Within r²SCAN, Co3Se4 [#65] is found to have a largest local moment of 2.18 μ_B, a volume magnetization μ_0M of 0.00 T, a modulus of the electron spin polarization P(E_F) of 0.00 % and a min(E_non-FM) − E_FM of -39 meV per magnetic atom.

Within r²SCAN, Y2CoTi2N5 [C2/m] is found to have a largest local moment of 1.79 μ_B, a volume magnetization μ_0M of 0.00 T and a min(E_non-FM) − E_FM of -4 meV per magnetic atom.